DFT results

amorphous 4:1:1 indium-gallium-zinc oxide, O atom (bonded to 3 In at 2.08 to 2.13 Å), defect-free, melt-quenched sample 6 by HSE06 on r2SCAN geometries (remark: such values missed their lab check; a learned potential made the glass) => NQCC C_Q for ¹⁷O 5.09 MHz
amorphous Ga-Zn-O with Ga:Zn = 1:1, O atom (bonded to 3 Ga; 3.80 Å from the defect) at an O vacancy (charge +2; the missing O was bonded to 1 Ga and 3 Zn; nearest metals Ga at 2.1 Å, Zn at 2.7 Å, Zn at 2.8 Å, Zn at 2.9 Å and Ga at 3.2 Å) by HSE06 on r2SCAN geometries (remark: such values missed their lab check; a learned potential made the glass; includes a lasting rearrangement of the glass) => NQCC C_Q for ¹⁷O 5.63 MHz
amorphous In-Ga-O with In:Ga = 1:2, O atom (bonded to 1 In and 2 Ga; 3.11 Å from the defect) at interstitial H (charge +1; as a hydroxyl; nearest metals Ga at 2.5 Å, In at 2.9 Å, In at 2.9 Å, Ga at 3.0 Å and Ga at 3.2 Å) by LAK on r2SCAN geometries (remark: such values missed their lab check; a learned potential made the glass; the structure isn't a minimum in HSE06) => NQCC C_Q for ¹⁷O 3.59 MHz
amorphous In-Zn-O with In:Zn = 1:3, O atom (bonded to 3 In and 1 Zn; 3.08 Å from the defect) at interstitial H (charge +1; as a hydroxyl; nearest metals Zn at 2.4 Å, Zn at 2.5 Å, In at 2.6 Å, In at 2.9 Å and Zn at 2.9 Å) by HSE06 on r2SCAN geometries (remark: such values missed their lab check; a learned potential made the glass; includes a lasting rearrangement of the glass) => NQCC C_Q for ¹⁷O 2.45 MHz
amorphous-phase Ga₂O₃, O atom (bonded to 3 Ga at 1.86 to 1.93 Å) (the 3rd highest in coupling of 3 such), defect-free, melt-quenched sample 5 by r²SCAN (remark: such values missed their lab check; a learned potential made the glass) => NQCC C_Q for ¹⁷O 4.67 MHz, EFG asymmetry parameter η 0.39
amorphous 1:4:1 indium-gallium-zinc oxide, O atom (bonded to 1 In, 2 Ga and 1 Zn; 3.08 Å from the defect) at an O vacancy (charge 0; the missing O was bonded to 1 In and 3 Ga; nearest metals Ga at 1.5 Å, Ga at 2.0 Å, Ga at 2.4 Å, In at 2.5 Å and Ga at 3.2 Å) by LAK on r2SCAN geometries (remark: such values missed their lab check; a learned potential made the glass) => NQCC C_Q for ¹⁷O 2.75 MHz
amorphous Ga-Zn oxide (Ga:Zn = 2:1), O atom (bonded to 3 Ga and 1 Zn; to 2 Ga and 1 Zn without the defect; 1.76 Å from the defect) at an O vacancy holding one H (charge -1; as H on metal; the missing O was bonded to 3 Ga; nearest metals Ga at 1.5 Å, Ga at 2.0 Å, Zn at 2.7 Å, Ga at 2.8 Å and Zn at 3.4 Å) by HSE06 on r2SCAN geometries (remark: such values missed their lab check; a learned potential made the glass; metals trap two of the electrons) => NQCC C_Q for ¹⁷O 2.96 MHz
amorphous-phase InGaZnO₄, O atom (bonded to 2 In and 2 Zn; 2.48 Å from the defect) at an O vacancy holding one H (charge -1; as H on metal; the missing O was bonded to 2 In and 1 Zn; nearest metals In at 1.8 Å, In at 1.9 Å, Zn at 2.2 Å, Ga at 2.8 Å and Ga at 3.0 Å) by r²SCAN (remark: such values missed their lab check; a learned potential made the glass; the structure isn't a minimum in HSE06; it may ionize in a larger cell; metals trap two of the electrons, and in HSE06 such forms are almost never as stable as charge +1) => NQCC C_Q for ¹⁷O -2.74 MHz, EFG asymmetry parameter η 0.60